DFT results

Q: What does r2SCAN on HSE06 geometries give for a Ta_Hf-H_i pair in ferroelectric orthorhombic HfO2 (charge -1, spin 1/2, about C1 symmetry, nucleus: Hf with 7 O at 2.04 to 2.25 Å, 3.4 Å from the atom with the most spin) (remark: hardly checked against measurements for such a metal; the electron may be partly the host's own; the isotropic part lacks core polarization)?
A: The isotropic component of the ¹⁷⁷Hf hyperfine tensor is 19.4 MHz and the dipolar ¹⁷⁷Hf hyperfine coupling constant T (A∥ = a_iso + 2T) is -0.57 MHz.